orthorhombic CoPt2Al2 (space group Imm2) | DFT (r2SCAN) | density 12.16 g/cm³ | mean distance to the nearest neighbour 2.469 Å | lattice constant a 2.763 Å | lattice constant b 3.685 Å | lattice constant c 13.50 Å | mean distance from Pt to its 12 nearest neighbours 2.754 Å
Hf2ZrN (space group Cmmm) | DFT (r2SCAN) | density of states within about 0.4 eV of the Fermi level 0.489 states/eV per atom
monoclinic Hg2Mg4S2Te3Se (space group Cm) | hybrid DFT (HSE06) | mean distance from Hg to its 4 nearest neighbours 2.747 Å
orthorhombic Zr2PtCo3Si2Ge2 (space group Pmm2), 1/1 SL | MACE-MPA-0 (machine-learned potential) | elastic Debye temperature 356.8 K